Relaxed structures from a DFT study of these cases:
- interstitial S in Ta2N (P-31m)
- a neutral N vacancy in Ta2N (P-31m); the lowest of the inequivalent N sites
- S trapped at a vacancy of N in Ta2N (P-31m); the lowest of the inequivalent N sites
- a neutral Ta vacancy in Ta2N (P-31m)
- S trapped at a vacancy of Ta in Ta2N (P-31m)
- S migration by the interstitial mechanism in Ta2N (P-31m); at rest S takes a site of N and pushes that atom out

They can include metastable forms, forms that only their symmetry keeps from distorting, and reference structures, such as a clean host or a free molecule. Many lattices were held, and may come from another functional. Learned potentials proposed many of the starting structures, and made any amorphous part.

A supercell (36 N, 1 S and 72 Ta atoms), relaxed in r2SCAN:
109
Lattice="-5.2978 9.176 4.9367 5.2978 9.176 -4.9367 -10.5956 0 -4.9367" pbc="T T T"
Ta -6.359 10.604 -8.811
Ta -6.188 7.619 -8.672
Ta -3.537 9.131 -8.675
N -7.951 7.642 -7.399
N -2.63 10.675 -7.412
Ta -7.054 6.124 -6.168
Ta -1.742 9.158 -6.167
Ta -4.418 7.652 -6.149
Ta -7.075 9.16 -6.134
Ta -4.317 10.678 -6.114
Ta -7.134 12.162 -6.117
N -7.923 4.603 -4.973
N -2.658 4.595 -4.924
N -10.595 9.175 -4.936
N -5.306 9.205 -4.917
N -0.001 9.175 -4.936
N -5.298 12.233 -4.906
N -2.672 13.74 -4.918
N -7.915 13.754 -4.918
Ta -8.652 2.952 -3.876
Ta -11.476 4.792 -3.874
Ta -6.134 1.497 -3.683
Ta -3.531 3.058 -3.714
Ta -6.153 4.593 -3.736
Ta -0.884 4.587 -3.72
Ta -8.79 6.133 -3.739
Ta -3.535 6.123 -3.718
Ta 1.767 6.115 -3.714
Ta -0.887 7.648 -3.727
Ta -11.475 7.701 -3.684
Ta -6.175 7.662 -3.706
Ta 1.716 9.149 -3.684
Ta -8.814 9.18 -3.726
Ta -3.52 9.178 -3.713
Ta -11.474 10.707 -3.728
Ta -6.178 10.718 -3.651
Ta -0.896 10.715 -3.726
Ta -8.832 12.222 -3.714
Ta -3.546 12.229 -3.651
Ta 1.732 12.26 -3.738
Ta -11.47 13.763 -3.718
Ta -6.17 13.753 -3.651
Ta -0.9 13.76 -3.707
Ta -8.818 15.278 -3.707
Ta -3.541 15.3 -3.713
Ta -6.184 16.805 -3.726
S -10.593 3.057 -2.649
N -5.292 3.056 -2.462
N -10.58 6.148 -2.476
N -5.31 6.124 -2.469
N 0.001 6.122 -2.479
N -13.245 7.651 -2.463
N -7.941 7.65 -2.464
N -2.658 7.661 -2.476
N 2.614 10.701 -2.476
N -10.576 12.233 -2.477
N -0.007 12.236 -2.465
N -10.582 15.299 -2.469
N 0 15.278 -2.47
N -7.945 16.814 -2.464
N -2.658 16.805 -2.476
N -7.948 10.692 -2.447
N -2.638 10.709 -2.447
N -5.308 15.299 -2.446
N -5.298 12.233 -2.337
Ta -1.786 6.124 -1.267
Ta -12.344 12.248 -1.268
Ta -4.396 1.523 -1.202
Ta -7.045 3.055 -1.198
Ta -1.774 3.065 -1.245
Ta -4.426 4.591 -1.23
Ta 0.895 4.591 -1.245
Ta -9.739 4.685 -1.179
Ta -12.368 6.134 -1.198
Ta -7.068 6.109 -1.212
Ta -4.421 7.646 -1.213
Ta 0.87 7.633 -1.202
Ta -9.71 7.674 -1.23
Ta -12.366 9.193 -1.202
Ta -7.071 9.159 -1.194
Ta -1.774 9.169 -1.21
Ta -9.714 10.714 -1.21
Ta -4.399 10.691 -1.171
Ta 0.857 10.692 -1.23
Ta -7.083 12.226 -1.17
Ta -1.749 12.235 -1.195
Ta -9.708 13.768 -1.213
Ta -4.412 13.783 -1.171
Ta 0.891 13.762 -1.213
Ta -7.073 15.306 -1.195
Ta -1.763 15.286 -1.213
Ta -4.405 16.818 -1.21
N -2.673 4.599 -0.036
N -10.595 9.174 0.001
N -5.3 9.163 0.013
N -2.637 13.767 0.013
Ta -3.55 6.136 1.201
Ta -6.185 7.638 1.219
Ta -8.829 9.17 1.209
Ta -3.533 9.175 1.223
Ta -6.18 10.703 1.217
Ta -3.531 12.234 1.216
N -7.952 10.701 2.459
N -2.643 10.701 2.458
N -5.297 12.234 2.459
Ta -4.412 7.633 3.706
Ta -7.06 9.153 3.669
Ta -4.417 10.693 3.692
N -5.296 9.147 4.9

A supercell (36 N, 1 S and 72 Ta atoms), relaxed in r2SCAN:
109
Lattice="-5.2978 9.176 4.9367 5.2978 9.176 -4.9367 -10.5956 0 -4.9367" pbc="T T T"
Ta -6.199 7.647 -8.668
Ta -3.521 9.175 -8.681
Ta -6.194 10.688 -8.719
N -5.321 6.126 -7.375
N -7.944 7.652 -7.402
N -2.633 7.676 -7.375
Ta -6.978 12.113 -6.283
Ta -7.067 6.127 -6.154
Ta -4.391 10.71 -6.205
Ta -4.42 7.672 -6.143
Ta -7.077 9.167 -6.139
Ta -1.765 9.183 -6.147
N -7.935 4.592 -4.952
N -2.657 4.594 -4.926
N -5.295 9.22 -4.935
N 0.002 9.174 -4.937
N -5.274 12.22 -4.937
S -7.912 13.744 -4.937
N -2.687 13.739 -4.939
Ta -8.8 3.04 -3.778
Ta -11.478 4.607 -3.769
Ta 1.746 12.233 -3.753
Ta -6.169 1.529 -3.712
Ta -3.535 3.061 -3.711
Ta -6.17 4.589 -3.729
Ta -0.886 4.588 -3.713
Ta -8.805 6.129 -3.746
Ta -3.535 6.124 -3.715
Ta 1.765 6.114 -3.7
Ta -0.881 7.643 -3.723
Ta -11.471 7.651 -3.732
Ta -6.168 7.659 -3.712
Ta -8.818 9.152 -3.724
Ta -3.517 9.171 -3.721
Ta 1.761 9.163 -3.726
Ta -11.496 10.691 -3.725
Ta -6.161 10.705 -3.66
Ta -0.89 10.7 -3.727
Ta -8.893 12.107 -3.658
Ta -3.524 12.211 -3.668
Ta -11.486 13.761 -3.707
Ta -0.908 13.754 -3.731
Ta -3.532 15.308 -3.734
Ta -6.177 16.83 -3.714
Ta -6.032 13.75 -3.592
Ta -8.882 15.393 -3.649
N -10.558 3.051 -2.61
N -7.939 1.519 -2.486
N -2.652 1.532 -2.47
N -5.299 3.061 -2.467
N -0.004 3.061 -2.469
N -10.544 6.121 -2.51
N -5.302 6.12 -2.468
N -0.004 6.117 -2.467
N -7.938 7.641 -2.469
N -2.652 7.645 -2.47
N -2.637 10.703 -2.451
N 2.624 10.675 -2.517
N -0.018 12.205 -2.5
N -2.653 16.817 -2.472
N -7.925 10.659 -2.428
N -10.621 12.23 -2.44
N -5.284 15.329 -2.421
N -5.273 12.206 -2.327
Ta -9.703 4.569 -1.278
Ta -12.283 6.236 -1.28
Ta 0.771 13.758 -1.289
Ta -4.411 1.528 -1.214
Ta -7.053 3.048 -1.216
Ta -1.767 3.06 -1.224
Ta -4.422 4.586 -1.222
Ta 0.88 4.589 -1.219
Ta -7.068 6.099 -1.225
Ta -1.77 6.118 -1.227
Ta -9.686 7.647 -1.213
Ta -4.411 7.636 -1.207
Ta 0.874 7.647 -1.222
Ta -7.062 9.148 -1.191
Ta -12.358 9.198 -1.212
Ta -1.76 9.165 -1.225
Ta -9.713 10.695 -1.205
Ta -4.384 10.688 -1.16
Ta 0.877 10.696 -1.224
Ta -12.364 12.234 -1.224
Ta -7.081 12.224 -1.168
Ta -1.76 12.225 -1.193
Ta -9.717 13.766 -1.201
Ta -4.406 13.784 -1.154
Ta -7.074 15.311 -1.185
Ta -1.776 15.308 -1.207
Ta -4.407 16.832 -1.211
N -2.659 4.591 -0.011
N -10.594 9.172 0.003
N -5.296 9.163 0.015
N 0.004 9.175 -0.003
N -2.634 13.768 0.018
Ta -3.536 6.12 1.2
Ta -6.191 7.645 1.217
Ta -8.835 9.183 1.222
Ta -3.533 9.179 1.223
Ta -6.184 10.708 1.219
Ta -3.536 12.239 1.23
N -5.318 6.132 2.436
N -2.659 7.671 2.439
N -2.647 10.704 2.468
Ta -4.417 7.654 3.705
Ta -7.062 9.177 3.7
Ta -4.42 10.706 3.707
N -5.294 9.16 4.918

A supercell (36 N, 1 S and 72 Ta atoms), relaxed in r2SCAN:
109
Lattice="-5.2978 9.176 4.9367 5.2978 9.176 -4.9367 -10.5956 0 -4.9367" pbc="T T T"
Ta -6.18 7.663 -8.653
Ta -3.504 9.143 -8.698
Ta -6.22 10.701 -8.615
N -5.302 6.124 -7.407
N -7.947 7.649 -7.4
Ta -4.377 10.553 -6.317
Ta -7.216 12.277 -6.317
Ta -7.08 6.113 -6.166
Ta -4.414 7.628 -6.152
Ta -1.727 9.156 -6.17
Ta -7.104 9.163 -6.133
S -5.299 12.236 -5.071
N -10.587 0.031 -4.939
N -7.979 4.581 -4.939
N -2.668 4.597 -4.928
N -5.31 9.185 -4.943
N -0.001 9.165 -4.934
N -7.934 13.77 -4.942
N -2.651 13.751 -4.944
N -10.597 3.059 -4.838
Ta -8.816 6.159 -3.761
Ta 1.722 12.227 -3.761
Ta -6.153 1.518 -3.717
Ta -8.807 3.028 -3.679
Ta -3.545 3.067 -3.714
Ta -11.464 4.624 -3.679
Ta -6.196 4.582 -3.717
Ta -0.888 4.601 -3.739
Ta -3.535 6.118 -3.709
Ta 1.778 6.124 -3.714
Ta -6.184 7.642 -3.72
Ta -0.88 7.641 -3.711
Ta -11.484 7.677 -3.717
Ta -8.838 9.192 -3.722
Ta -3.508 9.175 -3.735
Ta 1.741 9.158 -3.717
Ta -11.487 10.706 -3.711
Ta -0.894 10.692 -3.722
Ta -8.844 12.214 -3.735
Ta -11.477 13.767 -3.709
Ta -0.878 13.765 -3.72
Ta -8.834 15.298 -3.72
Ta -3.544 15.316 -3.735
Ta -6.164 16.822 -3.722
Ta -6.164 10.617 -3.597
Ta -3.464 12.294 -3.598
Ta -6.266 13.794 -3.597
N -7.882 1.498 -2.495
N -2.649 1.54 -2.469
N -5.301 3.059 -2.463
N -5.303 6.112 -2.47
N 0.008 6.112 -2.47
N -10.601 6.191 -2.495
N -13.244 7.645 -2.463
N -2.655 7.646 -2.467
N -7.94 7.651 -2.474
N 2.588 10.665 -2.495
N -10.595 12.241 -2.468
N -0.008 12.239 -2.474
N -7.948 16.815 -2.474
N -2.646 16.819 -2.468
N -7.959 10.703 -2.443
N -2.642 10.697 -2.442
N -5.294 15.305 -2.442
N -5.299 12.235 -2.327
Ta -9.601 4.699 -1.381
Ta -4.403 1.523 -1.212
Ta -7.034 3.032 -1.197
Ta -1.75 3.055 -1.246
Ta -4.404 4.577 -1.229
Ta 0.87 4.576 -1.246
Ta -7.049 6.129 -1.215
Ta -1.762 6.118 -1.205
Ta -12.353 6.158 -1.196
Ta -4.408 7.635 -1.209
Ta 0.87 7.64 -1.212
Ta -9.715 7.692 -1.233
Ta -12.362 9.19 -1.212
Ta -7.063 9.157 -1.203
Ta -1.768 9.173 -1.217
Ta -9.715 10.709 -1.217
Ta -4.406 10.688 -1.172
Ta 0.844 10.682 -1.233
Ta -12.364 12.23 -1.206
Ta -7.085 12.235 -1.172
Ta -1.751 12.245 -1.203
Ta -9.727 13.764 -1.209
Ta -4.406 13.782 -1.171
Ta 0.865 13.772 -1.215
Ta -7.081 15.303 -1.203
Ta -1.76 15.306 -1.209
Ta -4.413 16.824 -1.218
N -2.628 4.564 -0.002
N -10.586 9.182 0.003
N -5.297 9.156 0.009
N -0.011 9.182 0.003
N -2.632 13.776 0.009
Ta -3.519 6.108 1.22
Ta -6.18 7.644 1.228
Ta -8.827 9.183 1.226
Ta -3.533 9.162 1.223
Ta -6.191 10.696 1.197
Ta -3.52 12.232 1.197
N -5.298 12.235 2.379
N -5.291 6.117 2.466
N -2.659 10.701 2.467
Ta -4.411 7.662 3.708
Ta -7.067 9.18 3.732
Ta -4.42 10.722 3.691

A supercell (35 N, 1 S and 72 Ta atoms), relaxed in r2SCAN:
108
Lattice="-5.2978 9.176 4.9367 5.2978 9.176 -4.9367 -10.5956 0 -4.9367" pbc="T T T"
N -5.312 9.186 -9.856
Ta -6.189 7.653 -8.631
Ta -3.541 9.175 -8.64
Ta -6.186 10.703 -8.648
N -5.299 6.118 -7.399
N -2.65 7.646 -7.4
N -2.649 10.705 -7.399
N -5.292 12.223 -7.407
Ta -4.412 7.647 -6.15
Ta -7.059 9.175 -6.151
Ta -1.767 9.173 -6.15
Ta -4.409 10.701 -6.15
Ta -7.064 6.13 -6.144
Ta -7.057 12.212 -6.144
N -7.944 4.59 -4.936
N -2.649 4.589 -4.936
N -5.297 9.175 -4.936
N -0.002 9.175 -4.936
N -7.949 13.746 -4.919
N -2.65 13.76 -4.936
Ta -11.352 7.574 -3.808
Ta -6.173 1.532 -3.695
Ta -8.824 3.042 -3.732
Ta -3.53 3.063 -3.722
Ta -11.485 4.563 -3.728
Ta -6.17 4.581 -3.728
Ta -0.883 4.595 -3.723
Ta -8.789 6.091 -3.694
Ta -3.53 6.119 -3.723
Ta 1.765 6.13 -3.728
Ta -6.175 7.642 -3.722
Ta -0.886 7.647 -3.722
Ta -8.808 9.18 -3.729
Ta -3.531 9.173 -3.722
Ta 1.759 9.175 -3.721
Ta -11.455 10.713 -3.728
Ta -6.178 10.7 -3.721
Ta -0.89 10.701 -3.723
Ta -8.826 12.231 -3.711
Ta -3.544 12.228 -3.728
Ta 1.758 12.212 -3.729
Ta -0.928 13.74 -3.693
Ta -11.468 13.777 -3.733
Ta -6.183 13.754 -3.694
Ta -8.826 15.286 -3.703
Ta -3.55 15.296 -3.733
Ta -6.178 16.829 -3.704
N -2.65 1.529 -2.468
N -5.297 3.057 -2.468
N -0.007 3.07 -2.466
N -10.568 6.1 -2.468
N -5.298 6.116 -2.473
N 0 6.117 -2.473
N -7.934 7.646 -2.466
N -2.65 7.646 -2.472
N 2.648 7.648 -2.468
N -7.947 10.705 -2.468
N -2.65 10.705 -2.473
N 2.648 10.704 -2.468
N -10.59 12.246 -2.47
N -5.3 12.233 -2.468
N -0.007 12.223 -2.466
N -5.298 15.292 -2.463
N -0.028 15.277 -2.468
N -2.662 16.822 -2.471
Ta -4.418 1.524 -1.215
Ta -7.053 3.052 -1.208
Ta -1.77 3.055 -1.225
Ta -9.67 4.564 -1.242
Ta -4.414 4.577 -1.242
Ta 0.872 4.601 -1.203
Ta -7.047 6.12 -1.203
Ta -1.771 6.109 -1.233
Ta -9.695 7.663 -1.208
Ta -4.419 7.653 -1.232
Ta 0.89 7.652 -1.241
Ta -7.065 9.18 -1.224
Ta -1.758 9.175 -1.233
Ta -9.698 10.722 -1.207
Ta -4.425 10.708 -1.241
Ta 0.887 10.703 -1.224
Ta -7.067 12.239 -1.214
Ta -1.772 12.218 -1.203
Ta -12.363 12.283 -1.242
Ta 0.888 13.74 -1.208
Ta -9.713 13.771 -1.214
Ta -4.427 13.757 -1.208
Ta -7.066 15.295 -1.214
Ta -1.809 15.267 -1.242
Ta -4.422 16.818 -1.214
Ta -12.234 6.041 -1.128
Ta -12.362 9.322 -1.128
N -2.647 4.57 -0.017
N -10.582 9.182 0.017
N -5.313 9.182 -0.017
N 0.012 9.185 -0.016
N -2.653 13.765 0
Ta -3.659 6.041 1.128
Ta -3.533 9.322 1.129
Ta -6.199 7.663 1.209
Ta -8.83 9.18 1.225
Ta -6.196 10.722 1.208
Ta -3.531 12.283 1.243
S -2.651 7.644 2.468
N -2.649 10.738 2.469
Ta -7.087 9.18 3.73
Ta -4.439 10.713 3.729
Ta -4.544 7.574 3.809

A supercell (36 N, 1 S and 71 Ta atoms), relaxed in r2SCAN:
108
Lattice="-5.2978 9.176 4.9367 5.2978 9.176 -4.9367 -10.5956 0 -4.9367" pbc="T T T"
Ta -6.151 7.657 -8.71
Ta -3.554 9.155 -8.712
Ta -6.214 10.763 -8.624
Ta -7.06 6.121 -6.16
Ta -7.056 9.175 -6.162
Ta -1.77 9.175 -6.16
Ta -4.417 10.698 -6.162
Ta -4.406 7.632 -6.15
Ta -7.073 12.251 -6.145
S -9.42 16.304 -5.363
N -7.941 13.755 -4.96
N -7.949 4.593 -4.941
N -2.645 4.583 -4.917
N -5.297 9.174 -4.942
N -0.003 9.181 -4.942
Ta -11.425 7.635 -3.765
Ta -0.9 13.711 -3.766
Ta -6.185 1.521 -3.729
Ta -3.533 3.048 -3.714
Ta -8.838 3.059 -3.724
Ta -11.487 4.61 -3.72
Ta -6.187 4.589 -3.722
Ta -0.873 4.584 -3.714
Ta -8.822 6.116 -3.711
Ta -3.532 6.118 -3.716
Ta 1.775 6.118 -3.729
Ta -6.182 7.65 -3.723
Ta -0.88 7.653 -3.722
Ta -8.816 9.173 -3.727
Ta -3.534 9.179 -3.723
Ta 1.77 9.184 -3.724
Ta -11.488 10.695 -3.716
Ta -6.181 10.706 -3.72
Ta -0.885 10.698 -3.712
Ta -8.85 12.198 -3.735
Ta -3.536 12.221 -3.727
Ta 1.752 12.253 -3.719
Ta -11.503 13.752 -3.703
Ta -6.138 13.763 -3.735
Ta -3.518 15.296 -3.716
Ta -6.157 16.838 -3.703
Ta -8.694 15.061 -3.493
N -7.968 1.505 -2.497
N -2.646 1.531 -2.462
N -10.602 3.083 -2.453
N -5.303 3.062 -2.471
N -0.002 3.058 -2.462
N -10.596 6.121 -2.458
N -5.303 6.118 -2.476
N 0 6.124 -2.471
N -7.942 7.651 -2.465
N -2.647 7.652 -2.476
N 2.679 7.653 -2.496
N -7.943 10.704 -2.46
N -2.655 10.704 -2.465
N 2.632 10.723 -2.453
N -10.597 12.223 -2.458
N -5.298 12.231 -2.46
N -0.002 12.236 -2.458
N -10.599 15.285 -2.472
N -5.286 15.288 -2.458
N -7.938 16.823 -2.473
Ta -12.36 9.157 -1.251
Ta -1.749 15.283 -1.251
Ta -4.421 1.536 -1.215
Ta -7.084 3.049 -1.245
Ta -1.772 3.071 -1.218
Ta -9.721 4.597 -1.218
Ta -4.429 4.595 -1.206
Ta 0.88 4.597 -1.215
Ta -7.066 6.116 -1.219
Ta -1.765 6.134 -1.206
Ta -12.402 6.175 -1.237
Ta -4.414 7.646 -1.23
Ta -9.706 7.651 -1.211
Ta 0.901 7.659 -1.244
Ta -7.063 9.177 -1.211
Ta -1.764 9.177 -1.218
Ta -9.72 10.691 -1.222
Ta -4.416 10.705 -1.211
Ta 0.88 10.717 -1.218
Ta -12.37 12.229 -1.218
Ta -7.066 12.239 -1.214
Ta -1.773 12.231 -1.211
Ta -9.725 13.737 -1.184
Ta -4.397 13.763 -1.222
Ta 0.854 13.828 -1.237
Ta -7.034 15.291 -1.185
Ta -4.405 16.827 -1.218
N -7.961 4.576 -0.019
N -2.662 4.612 0.002
N -10.591 9.175 0.006
N -5.291 9.165 -0.006
N 0.017 9.182 -0.018
N -2.65 13.76 0.006
N -0.078 0.135 0.07
Ta -6.164 7.597 1.2
Ta -3.497 9.137 1.201
Ta -8.818 9.174 1.23
Ta -6.167 10.682 1.23
Ta -3.535 12.224 1.23
Ta -3.54 6.132 1.265
N -5.367 6.053 2.368
N -2.56 7.675 2.37
N -7.923 7.659 2.474
N -2.671 10.691 2.474
Ta -7.056 9.187 3.744
Ta -4.427 10.705 3.744

A supercell (36 N, 1 S and 71 Ta atoms), relaxed in r2SCAN:
108
Lattice="-5.2978 9.176 4.9367 5.2978 9.176 -4.9367 -10.5956 0 -4.9367" pbc="T T T"
Ta -6.132 7.639 -8.686
Ta -3.544 9.166 -8.69
Ta -6.188 10.71 -8.642
N -2.654 7.632 -7.389
N -7.926 7.663 -7.406
N -2.667 10.683 -7.426
N -5.311 12.229 -7.406
N -5.313 6.13 -7.298
Ta -1.765 9.167 -6.166
Ta -4.418 10.697 -6.157
Ta -7.078 6.139 -6.123
Ta -4.402 7.652 -6.113
Ta -7.076 9.183 -6.14
Ta -7.087 12.234 -6.15
N -7.957 4.601 -4.917
N -2.633 4.581 -4.922
N -5.3 9.186 -4.925
N 0.002 9.169 -4.945
N -8.002 13.789 -4.947
N -10.55 15.28 -4.949
Ta -0.906 13.693 -3.797
Ta -6.169 1.536 -3.708
Ta -8.84 3.049 -3.725
Ta -3.517 3.052 -3.709
Ta -11.494 4.595 -3.721
Ta -6.177 4.592 -3.72
Ta -0.866 4.585 -3.716
Ta -8.841 6.124 -3.709
Ta -3.527 6.12 -3.724
Ta 1.778 6.135 -3.725
Ta -11.518 7.637 -3.665
Ta -0.875 7.647 -3.729
Ta -6.185 7.656 -3.713
Ta -8.849 9.176 -3.72
Ta -3.527 9.178 -3.717
Ta 1.78 9.167 -3.719
Ta -11.475 10.717 -3.709
Ta -6.19 10.711 -3.719
Ta -0.886 10.686 -3.717
Ta -8.842 12.234 -3.735
Ta -3.548 12.223 -3.734
Ta 1.775 12.209 -3.748
Ta -11.463 13.784 -3.672
Ta -6.201 13.762 -3.699
Ta -3.55 15.289 -3.735
Ta -6.197 16.816 -3.711
Ta -8.864 15.269 -3.641
N -5.295 3.06 -2.47
N -10.584 6.116 -2.468
N -5.299 6.115 -2.479
N 0.008 6.121 -2.471
N -2.643 7.648 -2.478
N -7.95 7.652 -2.471
N -7.947 10.711 -2.479
N -2.645 10.708 -2.466
N 2.641 10.705 -2.463
N -10.596 12.241 -2.454
N -5.296 12.245 -2.467
N 0.005 12.217 -2.494
N -5.293 15.291 -2.466
N -2.638 16.807 -2.467
N -13.256 10.74 -2.445
Ta 0.843 13.801 -1.3
Ta -1.675 15.293 -1.264
Ta -4.407 1.516 -1.216
Ta -7.074 3.044 -1.249
Ta -1.754 3.043 -1.227
Ta -9.703 4.565 -1.235
Ta -4.422 4.578 -1.231
Ta 0.879 4.595 -1.205
Ta -7.067 6.115 -1.223
Ta -1.765 6.111 -1.236
Ta -4.419 7.644 -1.242
Ta 0.87 7.647 -1.207
Ta -9.695 7.659 -1.2
Ta -7.063 9.183 -1.23
Ta -1.763 9.167 -1.212
Ta -12.283 9.302 -1.178
Ta -9.694 10.718 -1.216
Ta -4.412 10.712 -1.237
Ta 0.88 10.704 -1.217
Ta -7.056 12.229 -1.211
Ta -1.755 12.229 -1.207
Ta -12.359 12.267 -1.197
Ta -9.697 13.751 -1.184
Ta -4.392 13.768 -1.211
Ta -7.044 15.281 -1.2
Ta -4.398 16.81 -1.219
Ta -12.24 6.083 -1.126
N -7.966 4.571 -0.026
N -2.641 4.572 -0.032
N -15.879 9.165 -0.01
N -10.562 9.183 0.04
N -5.303 9.17 -0.031
N -0.021 9.169 0.018
N -2.609 13.791 0.004
Ta -3.596 6.077 1.147
Ta -3.504 9.294 1.128
Ta -6.196 7.604 1.16
Ta -8.817 9.172 1.236
Ta -6.165 10.688 1.223
Ta -3.509 12.28 1.241
N -5.363 6.046 2.287
N -7.93 10.688 2.476
N -5.28 12.231 2.468
S -3.068 7.674 2.785
Ta -7.029 9.16 3.732
Ta -4.422 10.693 3.749
